DFT results

[DFT (PBEsol)] InAs, (110) film, about 9 Å thick, with N for the outermost As: electron affinity = 4.69 eV
[DFT (PBEsol)] Re2N (P63/mmc), (10-10) surface, 9.8 Å film: work function = 5.35 eV
[DFT (PBE)] InN4Sc2Y (I-4m2), Si substitutional on N (next to 2 In, 3 Sc and 1 Y), 1 in 16: lattice constant a = 4.681 Å, lattice constant c = 9.901 Å, mean distance from the doped site to its 6 nearest neighbours = 2.598 Å, change in volume per atom = 6.121 %
[DFT (PBEsol)] Al4Co3 (C2/m): formation energy = -0.24 eV per atom
[r2SCAN meta-GGA] NbVC (P3m1), (11-20) surface, 6.0 Å film: surface energy = 3.30 J/m²
[PET-OMAD-S (machine-learned potential)] HfSi2Ti (R-3m) (remark: doubtful: it relaxed to a cell whose proportions differ from the given one's by over 8%): volume = 17.2 Å³ per atom
[rev-vdW-DF2] Bi3SbS2Te4 (Cm): volume = 31.2 Å³ per atom
[MACE-MPA-0 (machine-learned potential)] CdF4Sr (R-3m), Sc substitutional on Sr, 1 in 4: substitution energy = -0.11 eV
[WC] MnSe (P63/mmc) (remark: not the ground state): magnetic moment = 1.97 μB per atom
[DFT (PBEsol)] CdIn4MgO8 (F-43m): formation energy = -1.74 eV per atom
[r2SCAN meta-GGA] GeSe2Sn2Te4, 2D sheet: work function = 5.41 eV
[DFT-LDA] SiSn (P3m1), Al substituting for Si (site 2 of 4), 6.25% Al (remark: doubtful): density of states within about 0.4 eV of the Fermi level = 0.127 states/eV per atom
[HSE06 hybrid DFT] (10-10)-oriented wurtzite magnesium oxide surface, 5.7 Å film: ionization energy = 6.67 eV; vs measured: MgO (Fm-3m): ionisation energy 6.7 eV (MIES)
[MACE-MPA-0 (machine-learned potential)] ZnCo2S4 (Fd-3m), neutral Co interstitial, 28-atom cell, from the pure elements: formation energy = 0.95 eV
[DFT (PBE)] CuAl2-type NiTa2 (I4/mcm): density of states within about 0.2 eV of the Fermi level = 1.000 states/eV per atom
[DFT (PBE)] BCT-zinc oxide: lattice constant a = 5.623 Å, lattice constant c = 3.287 Å, density = 5.201 g/cm³, mean distance to the nearest neighbour = 1.971 Å, shortest distance between two atoms = 1.971 Å; vs measured: ZnO (zincite, P63mc): density 5.61 g/cm³